Crystal	Symmetry	Method	Result
TlSrSbI6	P312, #149	HSE06	calculated band gap 2.41 eV
TaNb12Pt3	Pmmm, #47	r2SCAN	average QTAIM atomic volume of Ta 19.9 Å^3; average QTAIM atomic volume of Nb 15.8 Å^3; average QTAIM atomic volume of Pt 23.7 Å^3